{"formula": "Mg2CdZn2Se5", "sg": "I-4m2, no. 119", "xc": "r²SCAN+rVV10", "bulk modulus B [GPa]": 58}
{"formula": "V2Rh5Ge", "sg": "Cmmm, no. 65", "xc": "r²SCAN", "bulk modulus B [GPa]": 239}
{"formula": "Ag2Cd3Cl8", "sg": "C2/m, no. 12", "xc": "r²SCAN+rVV10", "bulk modulus B [GPa]": 34}
{"formula": "GdGa", "sg": "Cmcm, no. 63", "xc": "r²SCAN", "bulk modulus B [GPa]": 67}
{"formula": "BaZn(CO3)2", "sg": "R3, no. 146", "xc": "r²SCAN", "bulk modulus B [GPa]": 81}
{"formula": "PbCd6O8", "sg": "Fm-3m", "xc": "r²SCAN", "bulk modulus B [GPa]": 125}
{"formula": "Zr3ZnC", "sg": "Cmcm, no. 63", "xc": "r²SCAN", "bulk modulus B [GPa]": 130}
{"formula": "LaNi3B", "sg": "Imma", "xc": "r²SCAN+rVV10", "bulk modulus B [GPa]": 132}
{"formula": "WGa31Sb8As24", "sg": "R3m, no. 160", "xc": "r²SCAN+rVV10", "bulk modulus B [GPa]": 68}
{"formula": "CuSn2", "sg": "Fm-3m, no. 225", "xc": "GGA-PBEsol", "bulk modulus B [GPa]": 74}
{"formula": "HfPt2", "sg": "Cmcm, no. 63", "xc": "r²SCAN+rVV10", "bulk modulus B [GPa]": 223}
{"formula": "Zr5NiSb3", "sg": "P6_3/mcm, no. 193", "xc": "r²SCAN", "bulk modulus B [GPa]": 124}